Simulation summary

Crystal; System; Theory; Remark; Initial-state contribution to the O 1s binding energy shift from the average over O atoms in the defect-free film [eV]; Initial-state oxygen 1s core-electron binding energy minus that of the same atom without the defect [eV]
amorphous In-Ga-Zn oxide (In:Ga:Zn = 1:2:1); "O atom (bonded to 1 In, 2 Ga and 1 Zn; 3.79 Å from the defect) at interstitial H (charge -1; as a hydroxyl; nearest metals Ga at 2.2 Å, Zn at 2.4 Å, Zn at 2.5 Å, Ga at 2.5 Å and Zn at 2.6 Å)"; r2SCAN; "not checked against measurements; a learned potential made the glass; metals trap two of the electrons, and in HSE06 such forms are almost never as stable as charge +1; includes a lasting rearrangement of the glass; without the cell's charged background, about 0.2 eV higher per unit of positive charge; with the core hole its sign may differ"; -0.02; 0.02
amorphous indium gallium zinc oxide with an atomic ratio of In:Ga:Zn = 3:2:1; "O atom (bonded to 4 In; 3.61 Å from the defect) at interstitial H (charge -1; as a hydroxyl; nearest metals Ga at 2.4 Å, Ga at 2.5 Å, Zn at 2.5 Å, In at 2.7 Å and In at 2.7 Å)"; r2SCAN; "not checked against measurements; a learned potential made the glass; it may ionize in a larger cell; metals trap two of the electrons, and in HSE06 such forms are almost never as stable as charge +1; without the cell's charged background, about 0.2 eV higher per unit of positive charge; with the core hole its sign may differ"; -0.33; -0.15